compound; symmetry; case; method; remark; result; measured
Sc7Pt2Te2; Imm2; -; r2SCAN+rVV10; -; "shear modulus 39 GPa; Young's modulus 101 GPa"; -
FeO (iron(II) oxide); C2/c; -; r2SCAN+U; -; formation energy -1.43 eV per atom; FeO (Fm-3m): formation enthalpy = -272 kJ/mol
titanium nickel arsenide (Ti3Ni4As4); Immm; (110) slab; r²SCAN; -; surface energy 1.02 J/m²; -
intermetallic TaVNi(010); Amm2; NSP calculation; r²SCAN; -; work function 4.22 eV; -
intermetallic ZrNiGa(20-21); P-62m; NSP calculation; r²SCAN; -; surface energy 2.03 J/m²; -
CuPt-type PdAg; -; -; r²SCAN; -; "density 11.15 g/cm³; energy above competing phases -8 meV/atom; cohesive energy 3.56 eV/atom; states at Fermi level 0.48 per eV per atom"; -
intermetallic CuAuSn; I4/mmm; -; r²SCAN; -; mass that the first step takes up as S 2.8 %; -
beta-bismuth monoiodide(201); -; -; r2SCAN+rVV10; -; surface energy 0.15 J/m²; -
calcium vanadium oxide (Ca2V3O8); C2/m; -; HSE06; -; calculated band gap 2.47 eV; -
Ta3GaN; Cmcm; -; r2SCAN, harmonic; -; "lowest optical phonon at Γ (negative if imaginary) by r2SCAN 86 cm⁻¹; highest phonon at Γ without the LO shift by r2SCAN 611 cm⁻¹; lowest phonon among the waves that double the cell (negative if imaginary) by r2SCAN 52 cm⁻¹; most imaginary phonon (negative, or 0 if there is none) by r2SCAN 0 cm⁻¹; top of the phonon spectrum by r2SCAN 630 cm⁻¹; mean phonon frequency by r2SCAN 231 cm⁻¹"; -
niobium manganese silicide (NbMnSi); P-62m; -; r2SCAN+rVV10; -; "largest atomic moment 2.79 μB; magnetisation 0.00 T; size of the spin polarisation at Fermi level 0.00 %; lead of parallel spins over the best other order -85 meV per magnetic atom"; -
SrSn3S4; Pm; -; HSE06; -; calculated band gap 1.18 eV; -
Cu3Ni(OH)6Cl2; R-3m; -; r2SCAN+U+rVV10; -; bulk modulus 79 GPa; -
Nb2SbO6F; Imma; (010) surface; r²SCAN; perhaps lowered by a distortion; surface energy 0.23 J/m²; -
Bi2OSe2; P4/nmm; -; r2SCAN+rVV10; -; formation energy -0.74 eV per atom; -
ordered Hf0.5Zr0.5O2; P2_1/c; -; r²SCAN; -; "density 7.27 g/cm³; energy above competing phases 52 meV/atom; cohesive energy 7.62 eV/atom"; -